rhombohedral CoNiSn4 (11-20) surface (space group R-3m, #166), 8.7 Å thick film
functional: r2SCAN
average nearest-neighbor distance: 2.608 Å
slab thickness between the outermost nuclei: 6.694 Å
smallest interatomic separation: 2.539 Å

Sr6N2OF3 (space group C2/m), (010) surface, 5.6 Å film
functional: PBEsol
average nearest-neighbor distance: 2.428 Å
slab thickness between the outermost nuclei: 3.788 Å
smallest interatomic separation: 2.347 Å

rhombohedral Co3Ga4 (0001) surface (space group R-3m, #166), 19.2 Å thick film
functional: r2SCAN
average nearest-neighbor distance: 2.410 Å
slab thickness between the outermost nuclei: 17.71 Å
smallest interatomic separation: 2.373 Å

trigonal NaIrS2 (10-10) surface (space group P-3m1, #164), 12.6 Å thick film
functional: HSE06
average nearest-neighbor distance: 2.459 Å
slab thickness between the outermost nuclei: 11.28 Å
smallest interatomic separation: 2.259 Å

orthorhombic Ba3Sr2Pd (100) surface (space group Immm, #71), 8.7 Å thick film
functional: r2SCAN
average nearest-neighbor distance: 3.436 Å
slab thickness between the outermost nuclei: 7.134 Å
smallest interatomic separation: 3.021 Å

monoclinic CaTlI3 (space group P21/m, #11), nanosheet, number of layers: 4
functional: r2SCAN+rVV10
average nearest-neighbor distance: 3.154 Å
thickness between the outermost atoms: 25.40 Å
average layer spacing d_avg: 7.067 Å

tetragonal AuAg2Sn (100) surface (space group I-4m2, #119), 6.5 Å thick film
functional: r2SCAN
average nearest-neighbor distance: 2.857 Å
slab thickness between the outermost nuclei: 4.761 Å
smallest interatomic separation: 2.816 Å

monoclinic ScPd6Ga2 (100) surface (space group C2/m, #12), 7.6 Å thick film
functional: r2SCAN
average nearest-neighbor distance: 2.561 Å
slab thickness between the outermost nuclei: 6.609 Å
smallest interatomic separation: 2.533 Å

monoclinic BaSrCrO4 (010) surface (space group P21/m, #11), 5.8 Å thick film
functional: HSE06
average nearest-neighbor distance: 1.969 Å
slab thickness between the outermost nuclei: 4.971 Å
smallest interatomic separation: 1.720 Å

hexagonal Y2CS (11-20) surface (space group P63/mmc, #194), 5.5 Å thick film
functional: HSE06
average nearest-neighbor distance: 2.435 Å
slab thickness between the outermost nuclei: 4.167 Å
smallest interatomic separation: 2.303 Å

Cs2ZnSi (space group Cmcm), (010) surface, 15.5 Å film
functional: r2SCAN
average nearest-neighbor distance: 2.977 Å
slab thickness between the outermost nuclei: 15.75 Å
smallest interatomic separation: 2.314 Å

β-niobium hemicarbide (10-10) surface, 20.2 Å thick film
functional: r2SCAN
average nearest-neighbor distance: 2.158 Å
slab thickness between the outermost nuclei: 18.66 Å
smallest interatomic separation: 2.027 Å

monoclinic Cr2Rh3Pt4 (001) surface (space group C2/m, #12), 7.6 Å thick film
functional: r2SCAN
remark: not the ground state; doubtful
average nearest-neighbor distance: 2.632 Å
slab thickness between the outermost nuclei: 6.615 Å
smallest interatomic separation: 2.601 Å

SrMgGaGe2 (space group I-4m2), (100) surface, 4.3 Å film
functional: PBEsol
average nearest-neighbor distance: 2.741 Å
slab thickness between the outermost nuclei: 3.133 Å
smallest interatomic separation: 2.616 Å

cubic Ti2Co6B (111) surface (space group Fm-3m, #225), 16.7 Å thick film
functional: r2SCAN
remark: doubtful
average nearest-neighbor distance: 2.056 Å
slab thickness between the outermost nuclei: 14.83 Å
smallest interatomic separation: 1.908 Å

tetragonal ordered Cd0.5Zn0.5S (110) surface (space group I-42d, #122), 6.0 Å thick film
functional: HSE06
average nearest-neighbor distance: 2.335 Å
slab thickness between the outermost nuclei: 4.441 Å
smallest interatomic separation: 2.257 Å

monoclinic La3Ag4Sn2Ge2 (110) surface (space group C2/m, #12), 12.9 Å thick film
functional: r2SCAN
average nearest-neighbor distance: 2.823 Å
slab thickness between the outermost nuclei: 11.34 Å
smallest interatomic separation: 2.565 Å

orthorhombic CoCuInBi (110) surface (space group Pmc21, #26), 6.4 Å thick film
functional: PBEsol
average nearest-neighbor distance: 2.499 Å
slab thickness between the outermost nuclei: 5.646 Å
smallest interatomic separation: 2.261 Å

Ga3AlBAs5 (space group Imm2), (100) surface, 7.7 Å film
functional: r2SCAN
average nearest-neighbor distance: 2.326 Å
slab thickness between the outermost nuclei: 6.934 Å
smallest interatomic separation: 2.030 Å

ScTiCo2, film, in (110) orientation,, around 8 angstroms thick, outermost scandium swapped out for lutetium
functional: PBEsol
average nearest-neighbor distance: 2.464 Å
thickness between the outermost atoms: 7.079 Å
distance from a substituent to the closest unsubstituted atom of the slab: 2.801 Å

tetragonal Ra2GeO4 (001) surface (space group I4/mmm, #139), 13.3 Å thick film
functional: HSE06
average nearest-neighbor distance: 2.163 Å
slab thickness between the outermost nuclei: 10.58 Å
smallest interatomic separation: 1.828 Å

monoclinic ordered Mg0.5Cd0.5Se (010) surface (space group Cm, #8), 4.3 Å thick film
functional: HSE06
average nearest-neighbor distance: 2.519 Å
slab thickness between the outermost nuclei: 2.623 Å
smallest interatomic separation: 2.493 Å

CoCuAl (space group P21/m), (100) surface, 7.7 Å film
functional: r2SCAN
average nearest-neighbor distance: 2.454 Å
slab thickness between the outermost nuclei: 6.622 Å
smallest interatomic separation: 2.412 Å

monoclinic dilanthanum trisulfide (010) surface (space group C2/m, #12), 12.6 Å thick film
functional: HSE06
average nearest-neighbor distance: 2.786 Å
slab thickness between the outermost nuclei: 10.30 Å
smallest interatomic separation: 2.724 Å